First-principles data

With r²SCAN, we obtain for the tetragonal GaTi(001) surface (I41/amd, no. 141) (film 14.4 angstroms in thickness) a surface energy σ of 1.5 J/m².

Calculations on the trigonal RhMgRbCl6(11-20) surface (P312, no. 149) (film 12.5 angstroms in thickness) with HSE yield a surface energy σ of 0.3 J/m².

With HSE, we obtain for the monoclinic SnK2RbSb3(010) surface (Cm, no. 8) (film 8.6 angstroms in thickness) (remark: doubtful: it includes the strain energy of another functional's geometry) a surface energy σ of 0.4 J/m².

Calculations on the trigonal Zn2Hg2S3Te(11-20) surface (P3m1, no. 156) (film 10.1 angstroms in thickness) with HSE (remark: doubtful: it includes the strain energy of another functional's geometry) yield a surface energy σ of 0.1 J/m².

Calculations on the (001) surface of Ba2P (Fd-3m) (13.1 Å film) with r²SCAN+D3(BJ)-ATM+SOC yield a surface energy σ of 0.4 J/m².

With GGA-PBEsol, we obtain for the monoclinic Cu5Ge(100) surface (C2/m, no. 12) (film 7.6 angstroms in thickness) a surface energy σ of 1.6 J/m².

With LDA, we obtain for the hexagonal InPd2Ti(10-10) surface (P63/mmc, no. 194) (film 3.8 angstroms in thickness) (remark: doubtful: it includes the strain energy of another functional's geometry) a surface energy σ of 2.2 J/m².

Calculations on the orthorhombic PdHfSi2(010) surface (Pmc21, no. 26) (film 7.0 angstroms in thickness) with LDA (remark: doubtful: it includes the strain energy of another functional's geometry) yield a surface energy σ of 2.9 J/m².